- FeTaO4 in I-4m2, -3.6% biaxial strain in the (001) plane, other dimensions held: HSE calculated band gap 3.27 eV
- Ca2NCl in P63/mmc: GW (G0W0@PBE) calculated band gap 3.83 eV
- AgRu7 in P4/mmm, on the lattice of AgCu7: HSE calculated band gap 0.00 eV
- LaAuGa6 in P4/mmm, no. 123, at 15 GPa: optB88-vdW calculated band gap 0.00 eV